Simulation summary

Q: What does HSE06 give for ScBi2S4 (R-3m)?
A: The density of states within about 0.2 eV of the Fermi energy is 0.333 states/eV per atom.

Q: What does PBEsol give for Ti5MoRu4 (P4/mmm) (+3% shear strain between [001] and [110])?
A: The density of states within about 0.2 eV of the Fermi energy is 0.548 states/eV per atom, the strain energy E$_{s}$ is 3.106 meV/atom and the shear stress is 2.372 GPa.

Task: estimate the PBEsol result for Ir2Co3 (I4/mmm).
Answer: density of states within about 0.2 eV of the Fermi energy 1.163 states/eV per atom, electron spin polarization in an energy window around E$_{F}$ -33.72 % and highest spin moment of any atom 1.686 μB

Task: estimate the r2SCAN result for monoclinic Co$_{2}$CuAl$_{4}$ (C2/m, #12).
Answer: density of states within about 0.2 eV of the Fermi energy 0.495 states/eV per atom, electron spin polarization in an energy window around E$_{F}$ -46.41 % and highest spin moment of any atom 1.250 μB

Task: estimate the PBEsol result for Pd6Pt (C2/m).
Answer: density of states within about 0.2 eV of the Fermi energy 2.067 states/eV per atom

Task: estimate the PBEsol result for orthorhombic V$_{2}$Pd$_{3}$Pt$_{3}$ (Fmmm, #69).
Answer: density of states within about 0.2 eV of the Fermi energy 1.105 states/eV per atom, electron spin polarization in an energy window around E$_{F}$ 81.66 %, VRH shear modulus G 110.4 GPa, E$_{VRH}$ 287.7 GPa, highest spin moment of any atom 1.326 μB and ν$_{H}$ 0.303

Q: What does AM05+SOC give for rhombohedral Al$_{2}$Fe$_{3}$Ge (R$\bar{3}$m, #166) (remark: not the ground state)?
A: The density of states within about 0.2 eV of the Fermi energy is 0.518 states/eV per atom, the highest spin moment of any atom is 1.553 μB and the maximum absolute m$_{orb}$ over all atomic sites is 0.057 μB.

Q: What does TPSS give for tetragonal CuO (P4/nmm, #129)?
A: The density of states within about 0.2 eV of the Fermi energy is 0.471 states/eV per atom and the average band velocity magnitude at E$_{F}$ is 5.007 10⁵ m/s.

Task: estimate the HSE06 result for HfN (P-62m) (remark: doubtful: the average over energy may be far from the value at the Fermi level itself, and can even change the other way).
Answer: density of states within about 0.2 eV of the Fermi energy 0.362 states/eV per atom

Task: estimate the PBEsol+SOC result for ZrIrGa5 (P4/mmm) (+2% biaxial strain in the (001) plane).
Answer: density of states within about 0.2 eV of the Fermi energy 0.426 states/eV per atom

Q: What does BEEF-vdW give for Co2PtCu4Al3 (P3m1)?
A: The density of states within about 0.2 eV of the Fermi energy is 0.783 states/eV per atom, the electron spin polarization in an energy window around E$_{F}$ is -47.11 % and the highest spin moment of any atom is 1.284 μB.

Task: estimate the PBEsol result for tetragonal Ti$_{2}$Nb$_{3}$Ru$_{5}$ (P4/mmm, #123) (strained +4.5% in shear between [001] and [110]).
Answer: density of states within about 0.2 eV of the Fermi energy 0.909 states/eV per atom, strain energy E$_{s}$ 7.818 meV/atom and shear stress 3.848 GPa

Q: What does WC give for Pd7Ge (Fm-3m) (+2.4% biaxial strain in the (001) plane)?
A: The density of states within about 0.2 eV of the Fermi energy is 1.306 states/eV per atom.

Q: What does LDA give for tetragonal RuRh$_{2}$In$_{3}$ (P4/mmm, #123)?
A: The density of states within about 0.2 eV of the Fermi energy is 0.364 states/eV per atom.

Q: What does PBEsol give for hexagonal Hf$_{2}$Ti$_{2}$Al$_{3}$ (P6/mmm, #191)?
A: The density of states within about 0.2 eV of the Fermi energy is 0.515 states/eV per atom.

Q: What does LDA give for tetragonal MgTaAu$_{6}$ (P4/mmm, #123)?
A: The density of states within about 0.2 eV of the Fermi energy is 0.617 states/eV per atom.

Q: What does LDA give for rhombohedral SnHg$_{2}$ZnTe$_{4}$ (R3m, #160)?
A: The density of states within about 0.2 eV of the Fermi energy is 0.271 states/eV per atom.

Task: estimate the PBEsol result for rhombohedral InBiS$_{2}$ (R$\bar{3}$m, #166) ((0001) in-plane biaxial strain of +0.8%).
Answer: density of states within about 0.2 eV of the Fermi energy 0.142 states/eV per atom, strain energy E$_{s}$ 0.896 meV/atom and average of the two in-plane principal stresses (tension taken as positive) 0.903 GPa

Task: estimate the MS-PBEl result for trigonal Sr$_{6}$Pt$_{2}$Au (P$\bar{3}$1m, #162) (remark: doubtful: the k-mesh, or the interpolation on it, may be too coarse).
Answer: density of states within about 0.2 eV of the Fermi energy 0.535 states/eV per atom

Q: What does PBEsol give for tetragonal Pd$_{6}$SiSb (P4/mmm, #123)?
A: The density of states within about 0.2 eV of the Fermi energy is 0.406 states/eV per atom.

Task: estimate the PBEsol result for V3Cr3Ge2 (Pmm2).
Answer: density of states within about 0.2 eV of the Fermi energy 0.477 states/eV per atom

Q: What does PBEsol give for monoclinic ordered Sn$_{0.5}$Ge$_{0.5}$Pb$_{2}$ (Cm, #8) (under uniaxial strain of -3% in the [010] direction, other dimensions fixed)?
A: The density of states within about 0.2 eV of the Fermi energy is 0.210 states/eV per atom, the strain energy E$_{s}$ is 6.004 meV/atom and the σ$_{uniaxial}$ (tensile > 0) is -1.694 GPa.

Q: What does LDA give for tetragonal Co$_{3}$Pd$_{5}$ (P4/mmm, #123)?
A: The density of states within about 0.2 eV of the Fermi energy is 1.033 states/eV per atom, the electron spin polarization in an energy window around E$_{F}$ is -68.09 % and the highest spin moment of any atom is 1.995 μB.

Q: What does r2SCAN give for orthorhombic Mg$_{5}$Cd (Amm2, #38) (remark: doubtful)?
A: The density of states within about 0.2 eV of the Fermi energy is 0.307 states/eV per atom.